Computed values

| Formula | System | Functional | Remark | Activation barrier (from the adsorbed state) [eV] | Transition-state energy (relative to the separated reactants) [eV] | Reverse barrier [eV] | Overall barrier (largest rise from any state to a later one) [eV] |
|---|---|---|---|---|---|---|---|
| clean (100) surface of MgO | ligand transfer O* + Hacnac → O-H* + acnac* (acnac = 4-iminopent-2-en-2-olate), which hands acnac to a top Mg atom (originally bonded to 5 O), simulation cell with a 1.41 nm² cross-section parallel to the surface | r2SCAN+rVV10 | not checked against measurements; the ligand ends on another atom | 0.36 | -0.79 | 0.10 | 0.36 |